DFT results

Sn₂MnF₆ (space group P3̄m1, no. 164) by r²SCAN+U+rVV10 → energy above the convex hull 75 meV/atom, crystal density 4.98 g/cm3, ΔE_f with SOC -2.517 eV atom⁻¹
Ni₃CoSi₈ (space group Pm3̄m, no. 221), (111) slab, outermost layer 4 Si, subsurface CoNi₃ by r²SCAN → surface relaxation Δz of the outer Si atoms (relative to the slab center, outward positive) -0.10 Å
phosphorus pentoxide (space group Fdd2, no. 43), Cl(O), site 16b at 0.08 0.31 0.02 by HSE06 → (+/-) CTL above the VBM 4.66 eV, (+/-) CTL below the CBM 2.96 eV
diamond-cubic germanium, C(Ge), in the growth that favours it most by r²SCAN with HSE06 band edges → formation energy ΔE_f with the Fermi level at the center of the bandgap 2.55 eV